First-principles data

baddeleyite-type hafnium dioxide, hydrogen interstitial next to substitutional yttrium on the hafnium site, total magnetic moment 1 μB for q = -1 and 0 μB for q = -2, metastable configuration at q = -2
functional: HISS
remark: one charge is never the lowest (negative U); a lower electronic state was found; the pair isn't bound at some charges; the host also self-traps holes; such values missed their lab check
vertical emission energy if radiative (hole capture at charge -2): 5.65 eV

wurtzite GaN (P63mc), Mg on Ga's site next to a vacancy of Ga, net spin 2 μB at charge 0 and 3 μB at charge -1, in a metastable form at charge 0
functional: HISS
remark: may be a broken-symmetry spin state; the spin is unsure; such values missed their lab check
vertical emission energy if radiative (electron capture at charge 0): 1.82 eV
vertical photoionization energy (electron release from charge -1): 3.17 eV
vertical emission energy if radiative (hole capture at charge -1): 0.89 eV
vertical photoionization energy (hole release from charge 0): 2.24 eV